{"formula": "Si4GeC3", "sg": "P-43m", "xc": "GGA-PBEsol", "density of states within about 0.4 eV of the Fermi level [states/eV per atom]": 0.125}
{"formula": "Sn2Ge2Te3Se", "sg": "Cm", "xc": "PET-OMat-S (machine-learned potential)", "transverse speed of sound in a polycrystal [km/s]": 1.682, "elastic Debye temperature [K]": 178.3}
{"formula": "ScNbS2Se2", "sg": "P3m1", "case": "neutral Sc vacancy (V_Sc), relative to the pure elements, supercell of 24 atoms", "xc": "PBE+D3(BJ)", "defect formation energy [eV]": 5.46}
{"formula": "VMoN2", "sg": "P-3m1", "xc": "PET-OMat-S (machine-learned potential)", "volume [Å³/atom]": 9.4}
{"formula": "In4Sb3P", "sg": "P-43m", "xc": "GGA-PBE", "volume [Å³/atom]": 33.4}
{"formula": "Sb3AsN4", "case": "two-dimensional crystal", "xc": "HSE06", "remark": "doubtful", "ionization energy [eV]": 5.36}
{"formula": "cobalt metal", "case": "(0001) surface slab, thickness ≈ 14 Å", "xc": "GGA-PBE", "work function [eV]": 4.94}
{"formula": "YLuS3", "sg": "R32", "xc": "GGA-PBE", "energy of formation [eV/atom]": -2.04}
{"formula": "Li3Cl2Br", "sg": "C2/m", "case": "Te incorporated on the Br sublattice (Te_Br), 1 in every 5 substituted", "xc": "LAK", "computed widest gap near the Fermi level [eV]": 3.817, "computed gap between filled and empty levels [eV]": 1.588}
{"formula": "Al6P3Sb2As", "sg": "C2", "xc": "GGA-PBE", "remark": "doubtful", "static permittivity": 11.9}
{"formula": "Cd5S2Se2Te (100)", "sg": "I-4m2", "case": "4.3 Å thick layer", "xc": "GGA-PBEsol", "surface energy [J/m2]": 0.29}
{"formula": "Cs3V2CrF12", "sg": "Amm2", "xc": "PET-OMat-S (machine-learned potential)", "shear modulus (Hill average) [GPa]": 15.44, "Young's modulus (Hill average) [GPa]": 39.03, "highest zone-centre vibration of the computed cell [cm⁻¹]": 582.5, "energy of mixing from CsVF4 and CsCrF4 in the P-62m structure [meV/atom]": 0.356, "Poisson's ratio (Hill average)": 0.264, "longitudinal speed of sound in a polycrystal [km/s]": 3.544}